Calculated properties

When a Zn atom (bonded to 4 O; 3.70 Å from the defect) at interstitial H (charge -1; as a hydroxyl; nearest metals Zn at 2.3 Å, Zn at 2.3 Å, Zn at 2.5 Å, In at 2.7 Å and In at 3.1 Å) in amorphous In-Ga-Zn oxide (In:Ga:Zn = 4:2:3) is calculated with HSE06 on r2SCAN geometries (remark: such values missed their lab check; a learned potential made the glass; it may ionize in a larger cell; metals trap two of the electrons, and in HSE06 such forms are almost never as stable as charge +1), the quadrupole coupling C_Q of ⁶⁷Zn is -17.7 MHz. When the band of the Mo-O stretch of OH bonded to Mo (mixed with the motion of the slab's own bonds; one mode per cell) at the reacting site after the step O-MoCl4* + H2O → O-MoCl3(OH)* + HCl (earlier: MoCl5 binds at O-H and loses Cl as HCl) on hydroxylated α-cristobalite SiO2(101) (single silanols, 4.9 OH/nm²) (1.6 nm² surface cell) is calculated with r2SCAN+rVV10 (remark: not checked against measurements; the product may have lower forms; less sure, as it couples to atoms that were held), the infrared intensity (per cell, field normal to the surface) is 5.5 km/mol. We ran r2SCAN molecular dynamics on a primary knock-on silicon atom in silicon carbide (SiC) [P63mc, no. 186] (4H structure, one of the nonequivalent lattice sites, 4-fold coordinated by C, 192-atom simulation cell, T = 0 K, initial velocity ~3° from directly toward a bonded atom, at 3° to a nearest-neighbor direction and 109° to the c-axis, aimed 0.1 Å wide of the C atom 1.9 Å ahead) (remark: not checked against measurements; from the kinematics of one head-on collision with a free atom) and found that its minimum H ion energy to give the threshold recoil (for any lasting damage) is 161 eV, its minimum He ion energy to give the threshold recoil (for any lasting damage) is 49.5 eV, its minimum B ion energy to give the threshold recoil (for any lasting damage) is 26.9 eV, its minimum F ion energy to give the threshold recoil (for any lasting damage) is 22.4 eV, its minimum Ar ion energy to give the threshold recoil (for any lasting damage) is 22.3 eV and its minimum As ion energy to give the threshold recoil (for any lasting damage) is 27.2 eV. When CrB-type scandium monosilicide (single-crystalline, (011) top surface, in-plane current with I ⟂ [100], specularity parameter p = 0 at all surfaces) is calculated with r2SCAN + a Boltzmann size-effect model (remark: not checked against measurements; its bulk resistivity comes from a calculation that missed its lab check), the thin-film resistivity at 295 K (5 nm thick) is 73.3 μΩ cm, the thin-film resistivity at 295 K (10 nm thick) is 49.7 μΩ cm and the thin-film resistivity at 295 K (20 nm thick) is 37.9 μΩ cm. When an isolated pair of neutral Sr and Tc atoms (lowest electronic state found, head-on collision, by centre-of-mass energy) is calculated with scalar-relativistic r2SCAN (remark: not checked against measurements; r2SCAN's free Tc atom has a configuration that isn't the lowest in CCSD(T)), the distance of closest approach (at 1 eV) is 1.957 Å, the distance of closest approach (at 3 eV) is 1.818 Å, the distance of closest approach (at 10 eV) is 1.614 Å, the distance of closest approach (at 30 eV) is 1.399 Å, the distance of closest approach (at 100 eV) is 1.140 Å and the distance of closest approach (at 300 eV) is 0.906 Å. When B-doped wurtzite GaN with B on 2.08% of cation sites (zero stress, one Ga47BN48 SQS supercell, coherent switching path through the planar layered-hexagonal structure) is calculated with PBEsol (remark: not checked against measurements), the switching barrier is 460.6 meV per formula unit and the energy of the reversed state relative to the start, with the dopants left in place is 0.0 meV per formula unit. We ran r2SCAN on an O atom (bonded to 3 Ga; 2.73 Å from the defect) at an O vacancy holding one H (charge -1; as H on metal; the missing O was bonded to 2 Ga and 2 Zn; nearest metals Ga at 1.4 Å, Ga at 1.7 Å, Ga at 2.1 Å, Ga at 3.0 Å and Ga at 3.6 Å) in amorphous Ga-Zn-O with Ga:Zn = 5:1 (remark: such values missed their lab check; a learned potential made the glass; metals trap two of the electrons, and in HSE06 such forms are almost never as stable as charge +1) and found that its quadrupole coupling C_Q of ¹⁷O is 6.01 MHz and its field-gradient asymmetry η is 0.47. When migration of the tungsten interstitial in titanium silicon carbide (Ti3SiC2) [P63/mmc, no. 194] is calculated with optB86b-vdW on r2SCAN geometries (remark: not checked against measurements), the migration barrier (within the (001) plane) is 0.56 eV and the solution energy at the highest saddle (against bulk W) is 3.39 eV.